We ran r2SCAN on HfNb3Mn8 (Cm, monoclinic) and found that its number of 5d electrons per hafnium atom in filled states is 3.2, its band center ε_5d − EF of occupied Hf states is -2.11 eV, its number of 4d electrons per niobium atom in filled states is 4.4, its band center ε_4d − EF of occupied Nb states is -1.93 eV, its number of 3d electrons per manganese atom in filled states is 5.7 and its band center ε_3d − EF of occupied Mn states is -2.85 eV.
We ran r2SCAN on Ra2SrSc2O6 (I4/mmm, tetragonal) and found that its number of 3d electrons per scandium atom in filled states is 1.3, its mean energy of the filled scandium 3d states measured from the valence band edge is -2.18 eV, its number of 2p electrons per oxygen atom in filled states is 5.2 and its mean energy of the filled oxygen 2p states measured from the valence band edge is -1.71 eV.